DFT results

[LDA] HgSc2SeTe3 (P1): formation energy per atom = -0.74 eV per atom
[BLYP] orthorhombic Ti₄Ta₃VMn₂ (Amm2, No. 38) (remark: doubtful: it includes the strain energy of another functional's geometry): formation energy per atom = 0.00 eV per atom
[rVV10] Mo2SSe2Te (P3m1): formation energy per atom = -0.36 eV per atom
[mBEEF] cubic Hf₃Sn (Pm-3n, No. 223): formation energy per atom = -0.29 eV per atom
[PBEsol] tetragonal PdNiCuGa (I-4m2, No. 119): formation energy per atom = -0.37 eV per atom
[r2SCAN] tetragonal RuIr₃ (I4/mmm, No. 139): formation energy per atom = -0.03 eV per atom
[LDA] tetragonal Sc₃Ru₂Ni (P4/mmm, No. 123): formation energy per atom = -0.58 eV per atom
[optB86b-vdW] tetragonal NbAg₄ (I4/m, No. 87) (remark: doubtful: it includes the strain energy of another functional's geometry): formation energy per atom = 0.29 eV per atom
[r2SCAN+D3(BJ)] rhombohedral ordered In₀.₂Ga₀.₈As (R3m, No. 160) (remark: doubtful: it includes the strain energy of another functional's geometry): formation energy per atom = -0.41 eV per atom
[PBEsol] hexagonal TaB₂ (P6₃/mmc, No. 194): formation energy per atom = -0.71 eV per atom [experimental value: TaB2 (P6/mmm): formation enthalpy = -209.3 kJ/mol (298 K)]
[LDA] orthorhombic Sr₃PbO₄ (Amm2, No. 38): formation energy per atom = -2.87 eV per atom
[PET-OMat-S (machine-learned potential)] hexagonal Zr₆NiIn₂ (P-62m, No. 189): formation energy per atom = -0.27 eV per atom
[PBEsol] monoclinic ordered SrMgPdSn₁.₅Ge₀.₅ (C2, No. 5): formation energy per atom = -0.60 eV per atom
[PBEsol] ZnZrRuRh (F-43m): formation energy per atom = -0.52 eV per atom
[optB88-vdW] monoclinic ordered Hf₁.₅Ti₁.₅MoGa₂ (C2/m, No. 12) (remark: doubtful: it includes the strain energy of another functional's geometry): formation energy per atom = -0.39 eV per atom
[r2SCAN] tetragonal Fe₂C (I4/mcm, No. 140): formation energy per atom = 0.42 eV per atom [experimental value: Fe2C (phase not stated): formation enthalpy = 20.6 kJ/mol (298 K)]
[LAK] rhombohedral Ga₄BAs₃Sb₂ (R3m, No. 160) (remark: doubtful: it includes the strain energy of another functional's geometry): formation energy per atom = -0.10 eV per atom
[LDA] Cu3VS2Te2 (Cmm2) (remark: doubtful: it includes the strain energy of another functional's geometry): formation energy per atom = -0.42 eV per atom
[r2SCAN-L] YNi2Zn (R-3m): formation energy per atom = -0.39 eV per atom
[LDA] tetragonal Ir₄Ga₃Zn (P4/mmm, No. 123): formation energy per atom = -0.40 eV per atom
[MACE-MPA-0 (machine-learned potential)] rhombohedral CaNi₂Cd (R-3m, No. 166): formation energy per atom = -0.06 eV per atom
[RPA@r2SCAN] Sc2RuCo (P4/mmm): formation energy per atom = -0.43 eV per atom
[PET-OMAD-S (machine-learned potential)] ScHfN (P-6m2): formation energy per atom = -1.37 eV per atom
[WC] orthorhombic TiNb₂Si₆ (C222, No. 21) (remark: doubtful: it includes the strain energy of another functional's geometry): formation energy per atom = -0.63 eV per atom
[PBEsol] InSb2Se (P-1): formation energy per atom = -0.15 eV per atom
[PBEsol] rhombohedral Pb₄Mg₃Se₂Te₅ (R3m, No. 160): formation energy per atom = -0.48 eV per atom
[PBEsol] trigonal WVSe₂Te₂ (P3m1, No. 156) (remark: doubtful: it includes the strain energy of another functional's geometry): formation energy per atom = -0.36 eV per atom
[HSE06] orthorhombic TiPdAg₂ (Pmmn, No. 59) (remark: doubtful: it includes the strain energy of another functional's geometry): formation energy per atom = -0.19 eV per atom
[r2SCAN] tetragonal CuGaAl (I4mm, No. 107): formation energy per atom = -0.02 eV per atom
[LDA] orthorhombic PSF₃ (Pmn2₁, No. 31): formation energy per atom = -2.08 eV per atom
[r2SCAN] monoclinic Na₅InO₄ (P2/m, No. 10): formation energy per atom = -1.47 eV per atom
[LDA] trigonal PbHgBe₂Te₄ (P3m1, No. 156) (remark: doubtful: it includes the strain energy of another functional's geometry): formation energy per atom = -0.13 eV per atom